Q: What does r2SCAN+rVV10 give for Sr2Ag2BiSb in P-6m2?
A: The average Bader volume per Sr atom is 20.4 Å3, the average Bader volume per Ag atom is 26.4 Å3, the average Bader volume per Bi atom is 40.0 Å3 and the average Bader volume per Sb atom is 39.1 Å3.

Task: estimate the r²SCAN result for Hf2NbGe in P4/mmm.
Answer: volume-specific absorption cross-section σ_abs/V of a small sphere in H₂O (400–700 nm) 12 μm²/μm³ and volume-specific absorption cross-section σ_abs/V of a small sphere in H₂O (700–1350 nm) 5.0 μm²/μm³

Task: estimate the r2SCAN+rVV10 shifted to the HSE06 gap result for C18H10FeN4 in P-1.
Answer: refractive index (589 nm, 28° from c) 2.10, refractive index n at 35° from [100] (λ = 589 nm) 1.99 and 589 nm refractive index along an indicatrix axis inclined at 17° to b 2.92

Q: What does r²SCAN give for La2Pd6GaSi in Pmmn?
A: The volume-specific absorption cross-section σ_abs/V of a small sphere in H₂O (400–700 nm) is 20 μm²/μm³ and the volume-specific absorption cross-section σ_abs/V of a small sphere in H₂O (700–1350 nm) is 5.6 μm²/μm³.

Q: What does r²SCAN give for V3Co4Ga in P4/mmm?
A: The average volume per atom is 11.9 Å3/atom.

Task: estimate the HSE06 result for Sr2MgNpS5 in Cmc21.
Answer: calculated VBM–CBM gap 2.51 eV

Task: estimate the r²SCAN result for GeNbS2 in P63/mmc.
Answer: reflection dip wavelength λ_dip 510 nm and reflectance at the local minimum of the reflection spectrum 39 %

Task: estimate the r2SCAN+rVV10 shifted to the HSE06 gap result for Na2PrHoSe4 in P2/m.
Answer: RI (λ = 589 nm, ⊥ ab plane) 2.44, refractive index at 589 nm for light polarized along b 2.62 and RI at 589 nm (along a) 2.63

Task: estimate the r²SCAN result for Na4Al3Ge3O12Br sodalite.
Answer: calculated VBM–CBM gap 4.65 eV

Task: estimate the r²SCAN result for ZrMnGe in P4/nmm.
Answer: normalized volume derivative of the magnetic moment, (V/M)(dM/dV) 0.67 and bulk modulus 119 GPa

Task: estimate the r2SCAN+rVV10 result for Rb2AcSbTe4 in P2/m.
Answer: electron effective mass along the b axis 0.14 m0, electron effective mass at 4° from the normal to the bc plane 0.44 m0 and electron effective mass in a direction tilted 4 degrees from the c axis 0.65 m0

Task: estimate the r²SCAN result for SrRh4Sb2 in P42/mnm.
Answer: L* 82, CIELAB a* (+ red, − green) 1, b* coordinate in CIELAB colour space 6 and C* 6